DFT results

Task: estimate the HSE result for ThPo2O6 (Immm).
Answer: calculated Eg (direct) 3.61 eV

Task: estimate the r²SCAN result for MgAg6Sn (P-6m2, no. 187).
Answer: solar absorptivity of a planar surface 19 %, LSPR quality factor −ε′/ε″ (λ = 633 nm) 1.41, reflectance (633 nm) 78 %, light transmittance τv of a layer of thickness 10 nm under daylight illumination 32 %, difference in reflectivity between polarization directions at a wavelength of 633 nm 4 points and second-largest principal plasma energy ħω_p as a fraction of the largest 0.91

Q: What does r²SCAN give for SrCaRh4 (F-43m, no. 216)?
A: The energy relative to competing phases is 18 meV atom⁻¹.

Q: What does r²SCAN give for LiCaLaSe3 (Imm2, no. 44)?
A: The ε∞ is 5.70.